crystal, space group, system, method, remark, result
2Ha-Se2Ta, -, "ε_[1-100] = -2.4%, uniaxial", HSE06+D3(BJ), -, density of states within about 0.2 eV of the Fermi energy 0.604 states/eV per atom; elastic strain energy 5.654 meV/atom; tension-positive uniaxial stress -3.764 GPa
Al2C2TaTi3, "Pmm2, No. 25", lattice fixed to that of TaTi3C2Si2, PBEsol, -, density of states within about 0.2 eV of the Fermi energy 0.801 states/eV per atom
LiNiSnTm, "F-43m, No. 216", -, MS0, -, density of states within about 0.2 eV of the Fermi energy 2.161 states/eV per atom; average electron speed at the Fermi level 0.450 10⁵ m/s; spin polarisation of the electronic states near the Fermi level -93.76 %; largest on-site spin moment 1.693 μ_B
TiZr3C3, R3m, on the lattice of TiNb3C3, r2SCAN, -, density of states within about 0.2 eV of the Fermi energy 0.267 states/eV per atom
AuInSc, "P-62m, No. 189", -, r2SCAN, -, density of states within about 0.2 eV of the Fermi energy 0.261 states/eV per atom
Ag3AlS4, "I-42m, No. 121", lattice fixed to that of Cu3AlS4, HSE06, "doubtful: the average over energy may be far from the value at the Fermi level itself, and can even change the other way", density of states within about 0.2 eV of the Fermi energy 0.491 states/eV per atom
AuW3, "Pm-3n, No. 223", "ε_[111] = -1.6%, uniaxial", r2SCAN, doubtful, density of states within about 0.2 eV of the Fermi energy 0.576 states/eV per atom; elastic strain energy 1.083 meV/atom
MoB, I41/amd, at 10 GPa, vdW-DF3-opt1, -, density of states within about 0.2 eV of the Fermi energy 0.316 states/eV per atom
AgAuNi2Sb4, "P2/m, No. 10", -, r2SCAN, -, density of states within about 0.2 eV of the Fermi energy 0.353 states/eV per atom; VRH shear modulus G 29.18 GPa; modulus of elasticity (Hill average) 79.39 GPa; Poisson's ratio (Hill) 0.360; polycrystalline longitudinal elastic wave velocity vl 3.807 km s⁻¹; isotropic aggregate VS 1.778 km s⁻¹
B2 PbTe, -, at 4.5 GPa, r²SCAN+SOC, -, density of states within about 0.2 eV of the Fermi energy 0.662 states/eV per atom; average electron speed at the Fermi level 5.969 10⁵ m/s
Co3Ga, "Fm-3m, No. 225", -, PBEsol, -, density of states within about 0.2 eV of the Fermi energy 1.231 states/eV per atom; average electron speed at the Fermi level 2.160 10⁵ m/s; spin polarisation of the electronic states near the Fermi level -64.68 %; largest on-site spin moment 1.639 μ_B
Ca2HfIr4Nb3, "C222, No. 21", at 2 GPa, LAK, -, density of states within about 0.2 eV of the Fermi energy 0.343 states/eV per atom
Al5Pt3Ti, "Imm2, No. 44", "uniaxially strained by +3% along [100], zero transverse strain", r2SCAN, -, density of states within about 0.2 eV of the Fermi energy 0.545 states/eV per atom; tension-positive uniaxial stress 6.394 GPa
Ru4Ni5, I4/mmm, -, GAM, -, density of states within about 0.2 eV of the Fermi energy 1.637 states/eV per atom
Ta3Zr, "Fm-3m, No. 225", -, AM05, -, density of states within about 0.2 eV of the Fermi energy 1.532 states/eV per atom; average electron speed at the Fermi level 4.795 10⁵ m/s
CoPdRuV, "Pmmm, No. 47", -, HSE06, -, density of states within about 0.2 eV of the Fermi energy 0.339 states/eV per atom; average electron speed at the Fermi level 5.760 10⁵ m/s; VRH shear modulus G 154.3 GPa; modulus of elasticity (Hill average) 388.9 GPa; Poisson's ratio (Hill) 0.260; polycrystalline longitudinal elastic wave velocity vl 6.734 km s⁻¹
CdHgMgTe3, "I4mm, No. 107", at 1 GPa, BLYP, -, density of states within about 0.2 eV of the Fermi energy 0.352 states/eV per atom
AuNi, "R-3m, No. 166", -, r2SCAN, doubtful, density of states within about 0.2 eV of the Fermi energy 1.101 states/eV per atom; average electron speed at the Fermi level 3.461 10⁵ m/s; largest on-site spin moment 0.646 μ_B
TaCoNi2Al4, P4/mmm, -, LDA, -, density of states within about 0.2 eV of the Fermi energy 0.498 states/eV per atom; spin polarisation of the electronic states near the Fermi level 2.33 %; largest on-site spin moment 0.469 μ_B
DyNi2Pb, "Fm-3m, No. 225", -, LDA, -, density of states within about 0.2 eV of the Fermi energy 2.675 states/eV per atom; average electron speed at the Fermi level 1.190 10⁵ m/s; spin polarisation of the electronic states near the Fermi level -71.96 %; largest on-site spin moment 5.183 μ_B
LaRuPbSi, P21/m, +2% uniaxial strain along [010], r²SCAN+SOC, -, density of states within about 0.2 eV of the Fermi energy 0.373 states/eV per atom
TiAg, R-3m, -, r²SCAN-L, -, density of states within about 0.2 eV of the Fermi energy 1.397 states/eV per atom; average electron speed at the Fermi level 3.033 10⁵ m/s; relative total energy (P4/mmm phase taken as zero) 45.34 meV/atom
V5Nb3, P4/mmm, -, LDA, -, density of states within about 0.2 eV of the Fermi energy 1.624 states/eV per atom
SrLa2Cu3Ag3, P-62m, +1.6% uniaxial strain along [11-20], r2SCAN, -, density of states within about 0.2 eV of the Fermi energy 0.625 states/eV per atom; elastic strain energy 0.750 meV/atom; tension-positive uniaxial stress 0.598 GPa
Hf5ZrC2P2, Amm2, +1.5% biaxial strain in the (100) plane, r²SCAN-L, -, density of states within about 0.2 eV of the Fermi energy 0.375 states/eV per atom
AgMg2SiSr, "I4mm, No. 107", -, PBEsol+D3(BJ), -, density of states within about 0.2 eV of the Fermi energy 0.406 states/eV per atom
UIr2, Fd-3m, -, r2SCAN, -, density of states within about 0.2 eV of the Fermi energy 1.301 states/eV per atom; spin polarisation of the electronic states near the Fermi level 28.79 %; largest on-site spin moment 2.077 μ_B
Al2Ti2W, "C2/m, No. 12", -, HSE06, -, density of states within about 0.2 eV of the Fermi energy 0.463 states/eV per atom
NbSn2TaY2, "P-4m2, No. 115", shear strain of +1.5% between the [110] and [001] directions, HISS, -, density of states within about 0.2 eV of the Fermi energy 0.802 states/eV per atom; elastic strain energy 0.936 meV/atom; tangential stress 0.849 GPa
Se6V2Zr, "P-31m, No. 162", -, PBEsol+SOC, -, density of states within about 0.2 eV of the Fermi energy 0.598 states/eV per atom; largest on-site spin moment 1.161 μ_B; maximum magnitude of the site-projected orbital moment 0.020 μ_B
MnMo7, "P4/mmm, No. 123", "biaxial ε∥ = -0.8%, (100) plane", PBEsol, -, "density of states within about 0.2 eV of the Fermi energy 0.852 states/eV per atom; spin polarisation of the electronic states near the Fermi level 31.31 %; largest on-site spin moment 1.651 μ_B; elastic strain energy 2.687 meV/atom; average in-plane normal stress (+ tensile, − compressive) -3.441 GPa"
AgCu3In5, "I-4m2, No. 119", shear strain of +1.5% between the [001] and [100] directions, r2SCAN, -, density of states within about 0.2 eV of the Fermi energy 0.307 states/eV per atom; elastic strain energy 0.377 meV/atom; tangential stress 0.391 GPa